Calculations on the Ca2Pd2Bi (100) surface (P4/mbm) (film thickness 7.8 Å) with r2SCAN+rVV10+SOC yield a specific surface energy of 0.98 J/m2. With GGA-PBEsol, we obtain for TaMoNiAl (F-43m) an incompressibility of 199 GPa. Calculations on a lanthanum atom occupying a calcium lattice site (La_Ca) in Ca2RuH6 (Fm-3m) (1/8 substitution) with TPSS yield a calculated maximum bandgap in the neighbourhood of the Fermi energy of 2.516 eV and a calculated energy gap between occupied and unoccupied states of 0.000 eV. Calculations on the (110) surface of Cr2Al3 (P4132) (9.1 Å film) with GGA-PBEsol yield a specific surface energy of 2.36 J/m2. With GGA-PBEsol, we obtain for a neutral calcium monovacancy (V_Ca) in Na3Ca3InP4 (P6_3mc) (pure-element reservoirs, 44-atom supercell) a formation energy E_f of 4.01 eV. With WC, we obtain for a rubidium atom occupying a strontium lattice site (Rb_Sr) (10-fold site) in Sr3TiO5 (I4/mcm) (1/12 substitution) (remark: doubtful) a calculated maximum bandgap in the neighbourhood of the Fermi energy of 3.384 eV. Calculations on an ultrathin sheet of ZrSe2 (P6_3mc) (3L) with HSE06+D3 yield a conduction-band effective mass of 0.38 mₑ. With r²SCAN, we obtain for the (100) surface of ScPd6Ga2 (C2/m) (7.6 Å film) an average nearest-neighbor distance of 2.561 Å, a film thickness (nucleus to nucleus) of 6.609 Å and a shortest interatomic distance d_min of 2.533 Å. Calculations on AuAg4Zn4 (I4/mmm) with AM05 (remark: doubtful: it includes the strain energy of another functional's geometry) yield a formation enthalpy of -0.08 eV per atom. Calculations on KNaCd2Sb2 (P-3m1) with HSE yield an a of 4.835 Å, a cell parameter along the c axis of 9.097 Å, a ρ of 4.784 g/cc, an average nearest-neighbor distance of 3.046 Å and a shortest interatomic distance d_min of 2.835 Å. With HSE, we obtain for a neutral interstitial carbon atom (C_i) in Ca2Pd3AuSi4 (P-4m2) (30 atoms/cell) an average DOS within approximately ±0.4 eV of the Fermi level of 0.339 states/eV per atom. With LDA, we obtain for the Co2CuAl3 (101) surface (P4/mmm) (film thickness 13.4 Å) an average DOS within approximately ±0.2 eV of the Fermi level of 0.567 states/eV per atom.